Computed values

harmonic transition-state theory on rev-vdW-DF2 gives the surface reaction RhO₂_ads → RhO_ads + O_ads on single-crystal Rh(111) (remark: this method missed its lab check on barriers) a log10 of the forward rate constant in s⁻¹ (200 °C) of 10.4, a log10 of the forward rate constant in s⁻¹ (300 °C) of 10.9, a log10 of the forward rate constant in s⁻¹ (400 °C) of 11.2 and a log10 of the backward rate constant in s⁻¹ (300 °C, per site at unit coverages) of 11.8.

harmonic transition-state theory on RPBE//rev-vdW-DF2 gives the loss of one Cl atom from adsorbed SiCl₃N(CH₃)₂ to the Co/Si-terminated CoSi₂(110) surface, leaving SiCl₂N(CH₃)₂* and Cl* (remark: the reactant is unbound in this method, so this means little) a log10 of the forward rate constant in s⁻¹ (200 °C) of 2.3, a log10 of the forward rate constant in s⁻¹ (300 °C) of 3.8 and a log10 of the forward rate constant in s⁻¹ (400 °C) of 4.9.

harmonic transition-state theory on optB88-vdW//rev-vdW-DF2 predicts that the reaction CH3NCH2O* → CH3NCHO* + H* on Cu(111) (remark: the same calculation in rev-vdW-DF2 missed its lab check on barriers) has a log10 of the forward rate constant in s⁻¹ (200 °C) of 7.2, a log10 of the forward rate constant in s⁻¹ (300 °C) of 8.4, a log10 of the forward rate constant in s⁻¹ (400 °C) of 9.2 and a log10 of the backward rate constant in s⁻¹ (300 °C, per site at unit coverages) of 0.0.

harmonic transition-state theory on rev-vdW-DF2 gives AlH₂(N(CH₃)₂)* → AlH(N(CH₃)₂)* + H* on Al/Ni-terminated NiAl(110) (remark: this method missed its lab check on barriers) a log10 of the forward rate constant in s⁻¹ (200 °C) of 12.4, a log10 of the forward rate constant in s⁻¹ (300 °C) of 12.6, a log10 of the forward rate constant in s⁻¹ (400 °C) of 12.8, a log10 of the backward rate constant in s⁻¹ (300 °C, per site at unit coverages) of 11.7 and a log10 of the reaction probability per collision from the gas (300 °C) of 0.0.

harmonic transition-state theory on r²SCAN+rVV10//rev-vdW-DF2 predicts that the reaction SiI2N(C(CH3)(NCH3))(CH3)* → SiIN(C(CH3)(NCH3))(CH3)* + I* on Ru/Si-terminated CsCl-type RuSi(110) (remark: the same calculation in rev-vdW-DF2 missed its lab check on barriers; the saddle has no imaginary mode on a rigid slab) has a log10 of the forward rate constant in s⁻¹ (200 °C) of 9.5, a log10 of the forward rate constant in s⁻¹ (300 °C) of 10.1, a log10 of the forward rate constant in s⁻¹ (400 °C) of 10.4 and a log10 of the backward rate constant in s⁻¹ (300 °C, per site at unit coverages) of 6.3.

harmonic transition-state theory on rev-vdW-DF2 gives the reaction C2H2* + O* → CHC* + OH* on Ru(10-11) (remark: this method missed its lab check on barriers) a log10 of the forward rate constant in s⁻¹ (200 °C, per site at unit coverages) of 0.3, a log10 of the forward rate constant in s⁻¹ (300 °C, per site at unit coverages) of 2.5, a log10 of the forward rate constant in s⁻¹ (400 °C, per site at unit coverages) of 4.1 and a log10 of the backward rate constant in s⁻¹ (300 °C, per site at unit coverages) of 4.9.

harmonic transition-state theory on r²SCAN+rVV10//rev-vdW-DF2 gives Cl transfer from TiCpCl3* to AlH₃* to form TiCpCl2* and AlH₃Cl* on Al-terminated Al₃Ti(110) (remark: the same calculation in rev-vdW-DF2 missed its lab check on barriers; may include the slab's own magnetism; only an estimate, as no saddle converged) a log10 of the forward rate constant in s⁻¹ (200 °C, per site at unit coverages) of 6.5, a log10 of the forward rate constant in s⁻¹ (300 °C, per site at unit coverages) of 7.5, a log10 of the forward rate constant in s⁻¹ (400 °C, per site at unit coverages) of 8.3 and a log10 of the backward rate constant in s⁻¹ (300 °C, per site at unit coverages) of -1.0.

harmonic transition-state theory on optB88-vdW//rev-vdW-DF2 gives the reaction Mo(PhEt)* → Mo* + PhEt* on Mo(111) (PhEt: ethylbenzene) (remark: the same calculation in rev-vdW-DF2 missed its lab check on barriers; no saddle, as the path falls straight to the products) a log10 of the forward rate constant in s⁻¹ (200 °C) of 5.4, a log10 of the forward rate constant in s⁻¹ (300 °C) of 6.5, a log10 of the forward rate constant in s⁻¹ (400 °C) of 7.3 and a log10 of the backward rate constant in s⁻¹ (300 °C, per site at unit coverages) of 11.2.